| Crystal | Space group | Functional | Current spin polarization (I_maj − I_min)/(I_maj + I_min) [%] | Smallest unscreened plasma frequency for any polarisation direction [eV] | Maximum plasma frequency over all directions [eV] | Product of bulk resistivity and electron mean free path [10⁻¹⁶ Ω m²] | ρ0λ along the optimal transport axis [10⁻¹⁶ Ω m²] | ρ0λ along the worst transport axis [10⁻¹⁶ Ω m²] |
|---|---|---|---|---|---|---|---|---|
| Ti₂Ge | P6̄2m | r2SCAN | 0.00 | 1.57 | 3.96 | 21.1 | 9.2 | 58.9 |
| ScZrPt₆ | P4/mmm | r2SCAN | 0.00 | 3.28 | 3.59 | 19.4 | 18.4 | 21.5 |